[DFT-PBEsol] migration of Si along a Σ3 [11̄0](112) symmetric tilt grain boundary in fcc-Ir (remark: the same calculation in r2SCAN missed its lab check): segregation energy from the Ir lattice interior, most stable bulk site as reference (negative = stable segregation) = -0.50 eV
[DFT-r2SCAN] Sn atom migration along the coincidence-matched Ir(111)/TiN(111) heterointerface with Ti-terminated TiN, 16:13 supercell match, relative rotation 13.9°, with the strain (0.8% and 0.8%) applied to TiN (remark: this method missed its lab check; an idealized interface; metastable, as the host can rebuild around the defect): segregation energy from the Ir lattice interior, most stable bulk site as reference (negative = stable segregation) = -0.38 eV